First-principles data

At the GLLB-SC level, Ba2 Hf1 O4 (I4/mmm, #139) (ε_biax = -1% in the (110) plane) shows a calculated energy band gap of 6.25 eV.